tetragonal GaInHfSc in P4mm, #99 was studied in DFT (r2SCAN), where its mean Bader basin volume V$_{Bader}$ of Sc equals 13.1 Å3, its mean Bader basin volume V$_{Bader}$ of Hf equals 17.6 Å3, its mean Bader basin volume V$_{Bader}$ of In equals 26.6 Å3 and its mean Bader basin volume V$_{Bader}$ of Ga equals 22.6 Å3. trigonal ZnMg$_{2}$Cl$_{6}$ in P$\bar{3}$1m, #162 was studied in r2SCAN+rVV10, where its splitting of the top two valence bands equals 0.00 eV. rhombohedral Ni$_{3}$Mg$_{2}$Ge$_{2}$ in R3m, #160 was studied in DFT (r2SCAN), where its shortest Ni–Ge distance equals 2.39 Å and its shortest Mg–Ni distance equals 2.42 Å. Within DFT (r2SCAN), Ba2RuPtGa6 in R-3m is found to have a Ba 5d partial density of states at the Fermi level per eV per Ba atom of 0.24, a Ru 4d partial density of states at the Fermi level per eV per Ru atom of 1.02, a Pt 5d partial density of states at the Fermi level per eV per Pt atom of 0.17, a Ga 4s partial density of states at the Fermi level per eV per Ga atom of 0.027 and a Ga 4p partial density of states at the Fermi level per eV per Ga atom of 0.28. Within hybrid DFT (HSE06), monoclinic CaB$_{8}$O$_{15}$H$_{4}$ in P2$_{1}$, #4 is found to have a calculated minimum direct energy gap of 7.26 eV and a calculated band gap including spin-orbit coupling of 7.26 eV. Hf4GeC2 in Cmcm was studied in DFT (r2SCAN), where its unscreened free-carrier plasma energy ħω_p equals 3.52 eV, its lowest of the three principal unscreened plasma energies equals 2.79 eV, its position of the lowest plasmon resonance equals 19.72 eV, its solar-weighted absorptance of an optically thick sample equals 51 %, its VLT (10 nm film) equals 33 % and its width of the hyperbolic region equals 0.00 eV. monoclinic NiAgF$_{5}$ in C2/c, #15 was studied in r2SCAN+U, where its mean Bader basin volume V$_{Bader}$ of Ag equals 14.7 Å3, its mean Bader basin volume V$_{Bader}$ of Ni equals 8.3 Å3 and its mean Bader basin volume V$_{Bader}$ of F equals 13.8 Å3. Within r2SCAN+rVV10, triclinic Os$_{2}$KO$_{8}$ in P$\bar{1}$, #2 is found to have an unscreened plasma frequency of 0.58 eV, an rms band velocity at the Fermi level of 0.78 ×10⁵ m/s, an interconnect figure of merit ρλ of 124 ×10⁻¹⁶ Ω m², a minimum plasma frequency of 0.47 eV, a maximum Drude plasma frequency of 0.65 eV and a ρλ along the most favorable axis of 104 ×10⁻¹⁶ Ω m². Within r2SCAN+rVV10, triclinic SnH$_{6}$C$_{2}$OSF$_{2}$ in P$\bar{1}$, #2 is found to have an electron band mass of 1.60 mₑ. monoclinic CrSb$_{2}$S$_{4}$Br in C2/m, #12 was studied in r2SCAN+rVV10, where its m$_{e}$*[010] equals 1.1 mₑ, its electron effective mass at 14° from the normal to the ab plane equals 1.3 mₑ and its electron effective mass in a direction tilted 14 degrees from the a axis equals 2.3 mₑ. Within r2SCAN+rVV10, tetragonal Hf$_{4}$Ba$_{5}$S$_{13}$ in I4/mmm, #139 is found to have a number of 5p electrons per barium atom in filled states of 6.0, an occupied Ba 5p band center relative to the valence band maximum of -12.64 eV, a number of 5d electrons per hafnium atom in filled states of 2.8, a number of 3p electrons per sulfur atom in filled states of 5.0 and an occupied S 3p band center relative to the valence band maximum of -2.30 eV. trigonal Bi$_{2}$Ca$_{2}$Sr in P$\bar{3}$m1, #164 was studied in r2SCAN+rVV10, where its absolute value of the nuclear quadrupole coupling constant of calcium equals 0.659 MHz, its highest NQR transition frequency for Ca equals 0.141 MHz, its electric field gradient V$_{zz}$ at Bi equals 6.50 ×10²¹ V/m², its (V$_{xx}$ − V$_{yy}$)/V$_{zz}$ at the Bi site equals 0.00, its absolute value of the nuclear quadrupole coupling constant of bismuth equals 66.3 MHz and its highest NQR transition frequency for Bi equals 11.1 MHz.